Calculated properties

HSE run on ZrIn3 (I4/mmm), neutral H interstitial, 36-atom cell finished: D(E) averaged from about 0.4 eV below to about 0.4 eV above EF = 0.273 states/eV per atom
HSE run on Hf2Co6B, (111) film, about 9 Å thick (on the ordered crystal's own axes), with Ni for the outermost Co finished: magnetic moment per atom = 0.23 μ_B/atom